DFT results

| crystal | space group | method | result |
|---|---|---|---|
| BaCoP2O7 | P-1 | r2SCAN+U | mean Bader atomic volume of barium 23.6 Å³; mean Bader atomic volume of cobalt 10.6 Å³; mean Bader atomic volume of phosphorus 2.8 Å³; mean Bader atomic volume of oxygen 14.9 Å³ |
| Cs3Pb2I7 | I4/mmm | r2SCAN+rVV10 | mean Bader atomic volume of cesium 44.8 Å³; mean Bader atomic volume of lead 25.3 Å³; mean Bader atomic volume of iodine 56.4 Å³ |
| Zr6CuAg | I4/mmm | r²SCAN | mean Bader atomic volume of zirconium 20.7 Å³; mean Bader atomic volume of copper 20.3 Å³; mean Bader atomic volume of silver 23.6 Å³ |
| Mg2Se3O8 | C2/c | r²SCAN | mean Bader atomic volume of magnesium 4.8 Å³; mean Bader atomic volume of selenium 15.9 Å³; mean Bader atomic volume of oxygen 15.5 Å³ |